DFT results

- shorted MIM capacitor with a wurtzite AlN(0001) dielectric and Cu(111) electrodes, 8 cation planes thick, fcc Cu strained to fit the film, abrupt single-domain model, planes counted from the interface that the polarization points away from: r²SCAN+rVV10 (remark: not checked against measurements) PDOS of cation plane 1 at the Fermi level 0.0023 per eV per cation, PDOS of cation plane 2 at the Fermi level 0.00058 per eV per cation, PDOS of cation plane 3 at the Fermi level 6.2e-05 per eV per cation, PDOS of cation plane 4 at the Fermi level 1.4e-05 per eV per cation, PDOS of cation plane 5 at the Fermi level 6e-05 per eV per cation, PDOS of cation plane 6 at the Fermi level 0.00055 per eV per cation
- (100) slab of the tetragonal P42/nmc polymorph of HfO2 between short-circuited W(110) capacitor plates, 8 cation planes thick, clamped to the polar phase's lattice, pseudocubic indices, fourfold axis in the plane along the polar phase's long axis, bcc W strained to fit the film, abrupt single-domain model, planes counted from an interface, mean of both sides: r²SCAN+rVV10 (remark: not checked against measurements) PDOS of cation plane 1 at the Fermi level 0.175 per eV per cation, PDOS of cation plane 2 at the Fermi level 0.013 per eV per cation, PDOS of cation plane 3 at the Fermi level 0.000795 per eV per cation, PDOS of cation plane 4 at the Fermi level 6.55e-05 per eV per cation
- shorted FeCAP made of (111)-oriented Pca21 ZrO2 and Ti(0001) electrodes, 6 cation planes thick, hcp Ti strained to fit the film, single domain, polarization counted from cubic fluorite, planes counted from the interface that the polarization points away from: r²SCAN+rVV10 (remark: not checked against measurements; the electrode is strained by up to 7.4%; an electrode reconstructed; an interface reacted) PDOS of cation plane 1 at the Fermi level 0.14 per eV per cation, PDOS of cation plane 2 at the Fermi level 0.0061 per eV per cation, PDOS of cation plane 3 at the Fermi level 0.00041 per eV per cation, PDOS of cation plane 4 at the Fermi level 0.00071 per eV per cation, PDOS of cation plane 5 at the Fermi level 0.013 per eV per cation, PDOS of cation plane 6 at the Fermi level 0.21 per eV per cation
- short-circuited TiN(111)/Hf0.5Zr0.5O2(001)/TiN(111) capacitor with a polar Pca2_1 film and Ti-terminated electrodes, 8 cation planes thick, ordered alloy, rock-salt TiN strained to fit the film, abrupt single-domain model, polarization counted from cubic fluorite, with 1/2 F added for each outermost cation at its top interface, polarized toward the top interface, planes counted from the interface that the polarization points away from: r²SCAN+rVV10 (remark: not checked against measurements) PDOS of cation plane 1 at the Fermi level 0.22 per eV per cation, PDOS of cation plane 2 at the Fermi level 0.012 per eV per cation, PDOS of cation plane 3 at the Fermi level 0.0016 per eV per cation, PDOS of cation plane 4 at the Fermi level 0.00017 per eV per cation, PDOS of cation plane 5 at the Fermi level 0.00028 per eV per cation, PDOS of cation plane 6 at the Fermi level 0.0034 per eV per cation